- monoclinic Ga2Se5 in C2/m: r2SCAN+rVV10 bulk modulus 24 GPa
- Ti6ZnSb in Pm-3, (210) surface: PBEsol WF 3.92 eV